First-principles data

DFT (r2SCAN) gives the Cu3Au-type Ni₃Pt(1 1 1) surface (thickness t = 4.2 Å) an E_vac − EF of 5.07 eV.
DFT (r2SCAN) predicts that the (101̄0) surface plane of Ru-Ir compound Ru₂Ir [P3̄m1] (thickness t = 9.4 Å) has an E_vac − EF of 5.01 eV.
DFT (r2SCAN) predicts that the (10-10) surface of MoCr2 [P63/mmc] (8.2 Å film) has an E_vac − EF of 4.48 eV.
r²SCAN+D3(BJ)-ATM predicts that Lu substituting for Hf (12-fold site) in a sheet of HfSTe (1 in 12) (remark: doubtful) has an E_vac − EF of 5.43 eV.
DFT (PBEsol) predicts that the (1 0 0) surface plane of Ir-Cu compound IrCu [P4/nmm] (thickness t = 10.8 Å) has an E_vac − EF of 4.92 eV.
r²SCAN+SOC predicts that the (1 0 0) surface plane of lanthanum iridium platinum phosphide (La₂Ir₂Pt₂P₃) [I4̄m2] (thickness t = 8.2 Å) has an E_vac − EF of 3.99 eV.
DFT (r2SCAN) gives bismuth at the titanium position (Bi_Ti) in a sheet of titanium(IV) sulfide (1/12 substitution) an E_vac − EF of 6.48 eV.
hybrid DFT (HSE06) gives the (0 1 0) surface plane of yttrium chromium carbide (Y₂Cr₂C₃) [C2/m] (thickness t = 8.4 Å) an E_vac − EF of 3.47 eV.
r²SCAN+rVV10 gives the (1 0 0) surface plane of W-Co-Pt compound WCo₂Pt [I4̄m2] (thickness t = 9.1 Å) an E_vac − EF of 4.97 eV.
DFT (PBEsol) predicts that the (0 1 0) surface plane of titanium iridium oxide (TiIrO₄) [Pmn2₁] (thickness t = 9.1 Å) has an E_vac − EF of 6.01 eV.
TM predicts that the (1 0 0) surface plane of magnesium lanthanum silver silicide (MgLaAgSi₂) [I4̄m2] (thickness t = 8.5 Å) has an E_vac − EF of 3.71 eV.
DFT (LDA) predicts that the (100) surface of CuAuSn [I4/mmm] (4.1 Å film) has an E_vac − EF of 4.40 eV.
DFT (PBEsol) predicts that the (11-20) surface of Zr2Se [P63/mmc] (3.5 Å film) has an E_vac − EF of 4.22 eV.
optB88-vdW predicts that the (010) surface of LaPdGaAl2 [Imm2] (8.7 Å film) has an E_vac − EF of 4.00 eV.
TASK gives the (1 1 0) surface plane of Ru-Fe-Ir compound RuFeIr₄ [Pmmm] (thickness t = 8.7 Å) (remark: doubtful) an E_vac − EF of 5.03 eV.
AM05 gives the (001) surface of CaLa4N4 [I4/m] (10.5 Å film) an E_vac − EF of 1.02 eV.